Calculated properties

Q: What does HSE06 on r²SCAN+rVV10 geometries give for a nonpolar o-phase (Pbcn) HfO2 (100) film with 6 layers of metal ions and vacuum on both sides (indexing cell 4.9 Å × 5.7 Å × 5.2 Å, H2O uptake of 1 per 30 Å² per side) (remark: the same calculation in r2SCAN+rVV10 missed its lab check)?
A: The surface energy σ (mean of both faces, relative to the crystal and free H2O at 0 K) is 0.90 J m-2 and the integral adsorption energy per H2O, starting from the uncovered film (negative for exothermic uptake) is -1.924 eV.

Task: estimate the r²SCAN ΔSCF on HSE06 geometries result for a C atom (bonded to 1 H at 1.09 Å and 3 Si at 1.98 to 2.01 Å; 4.8 Å from the defect's centre; 0.5 Å into the amorphous SiO2 from the interface at the Si face (0001) of 4H-SiC) at interstitial H (charge -1; 5.3 Å into the amorphous SiO2 from the interface at the Si face (0001) of 4H-SiC) in a stack of nitrided 4H-SiC/SiO2 stack with (0001) and (000-1) interfaces (remark: atoms' shifts narrowly missed their lab check; one small model of the interface; atoms move off their sites).
Answer: ΔEB(C 1s) relative to the same atom in the defect-free system -0.27 eV

Q: What does r²SCAN + Boltzmann transport with a constant mean free path give for hexagonal Sc2Ru12P7 (space group P-6, no. 174) (r2SCAN lattice parameters and atomic positions) (remark: this method missed its lab check; so anisotropic that a polycrystal's value can lie far from the mean)?
A: The weak-field ordinary Hall coefficient at 295 K with the magnetic field along the a axis is 4.97 ×10⁻¹⁰ m³/C, the ordinary Hall coefficient R0 in the low-field limit (T = 295 K, H ∥ c, negative for electrons) is 5.98 ×10⁻¹⁰ m³/C and the direction-averaged ordinary low-field Hall coefficient RH at 295 K (negative for electrons) is 5.31 ×10⁻¹⁰ m³/C.

Task: estimate the scalar-relativistic LDA result for a neutral Cs atom interacting with a neutral Bi atom in vacuum (lowest unrestricted SCF solution located) (remark: unlike r2SCAN's).
Answer: twice the total spin projection (2S_z) at 0.7 Å 2